CaCdSn in P-62m / r²SCAN+SOC (remark: The undoped crystal's own electrons and holes change the coefficient by 10 μV/K or more up to 10²⁰ per cm³ at 300 K, up to 10²⁰ at 600 K and up to 10²⁰ at 900 K, and the second set's often at heavier doping and lower temperature too. Those values, of which some even have their sign reversed, hang on the overlap, and on giving electrons and holes the same relaxation time. r2SCAN can close a real gap. HSE06 gives these bands no gap) / undoped Seebeck coefficient with scattering by density of states (300 K): 20 μV/K / undoped Seebeck coefficient with scattering by density of states (600 K): 6 μV/K / undoped Seebeck coefficient with scattering by density of states (900 K): -1 μV/K